Within r2SCAN-D4//ωB97X-D3(BJ), the gas-phase dissociation HfCl3(OH) → HfCl2(OH) + Cl (remark: not checked against measurements) is found to have a bond strength (BDE, 0 K) of 5.28 eV.
gas-phase SnClI2 fragmenting into SnClI and atomic iodine was studied in ωB97M-V//ωB97X-D3(BJ) (remark: not checked against measurements), where its bond strength (BDE, 0 K) equals 0.84 eV.
cleavage of the BH(OH)–OH bond in gas-phase BH(OH)2 was studied in CCSD(T)//ωB97X-D3(BJ) (remark: not checked against measurements), where its bond strength (BDE, 0 K) equals 6.36 eV.
Within ωB97M-V//ωB97X-D3(BJ), gas-phase VH2 fragmenting into VH and atomic hydrogen (remark: not checked against measurements) is found to have a bond strength (BDE, 0 K) of 2.55 eV.